SevenNet-l3i5 (machine-learned potential) run on CaSrCsO₆Br (R3, #146) finished: atomic volume = 17 Å^3/atom
CHGNet 0.3.0+D3(BJ) (machine-learned potential) run on C₆H₄ClNO (P2₁, #4), -2% biaxial strain parallel to (100) finished: atomic volume = 11 Å^3/atom